Formula & Space group & Theory & Volume [Å³ per atom] \\
\hline
PtNi3Ge2Si2 & Pm & PET-OMat-S (machine-learned potential) & 13.8 \\
WMoS$_{3}$Te & P3m1 & LDA & 18.6 \\